Calculated properties

According to PBEsol on r2SCAN geometries, an Y atom occupying an Ni site in amorphous Ni50Zr50 (site average) (remark: not checked against measurements; a learned potential made the glass; only 1 site gave a value; sites were chosen for an easy hop of the host's atom) has a solute–vacancy binding energy for an adjacent Ni vacancy (positive = attraction) of 0.11 eV and a vacancy exchange barrier with a neighboring Ni vacancy of 0.16 eV. According to PBEsol on r2SCAN geometries, an Nb atom occupying an Ni site in amorphous Ni50Ta50 (site average) (remark: not checked against measurements; a learned potential made the glass; only 2 sites gave a value; sites were chosen for an easy hop of the host's atom) has a solute–vacancy binding energy for an adjacent Ni vacancy (positive = attraction) of 0.30 eV.